Formula  Case  Functional  Remark  Arrhenius E<sub>des</sub> for intact molecular desorption at 250 °C [eV]  lg(k<sub>des</sub>/s⁻¹), molecular desorption, T = 150 °C  lg(k<sub>des</sub>/s⁻¹), molecular desorption, T = 250 °C  lg(k<sub>des</sub>/s⁻¹), molecular desorption, T = 350 °C
amorphous SiO<sub>2</sub> surface with an OH density of 4.1 nm⁻²  trichloro(cyclopentadienyl)hafnium adsorbed on a full inhibitor layer of (dimethylamino)trimethylsilane (bound by SiMe3(NMe2) + H* → SiC3H9* + C2H7N; 2.8 per nm²), less one molecule per cell,, 1.45 nm² supercell  transition-state theory on ωB97M-V//r2SCAN+rVV10  not checked against measurements; one patch of a glass that a learned potential made; the slab has a lower form; with estimated vibrations  0.73  9.0  10.7  11.8